First-principles data

When (2,4-dimethylpentadienyl)(ethylcyclopentadienyl)ruthenium adsorbed on amorphous SiO2 with 2.1 OSiMe3 and 2.1 OH per nm² (non-dissociative adsorption, θ = 0.69 nm⁻²) is calculated with r²SCAN+rVV10 (remark: not checked against measurements; distant slab atoms move, so it may depend on the cell's size; one small patch, and a learned potential made the glass; the surface is metastable, as it has a lower form), the ΔE_ads (negative means binding) is -0.86 eV.

When antisite Zn on the Ga sublattice in IGZO in P2/m (ordered cations, spin moment of 1 μB in the 0 charge state and 0 μB in the -1 charge state) is calculated with HISS (remark: this method missed its lab check), the (-/0) thermodynamic transition level above the valence band edge is 1.15 eV and the (-/0) thermodynamic transition level below the conduction band edge is 2.90 eV.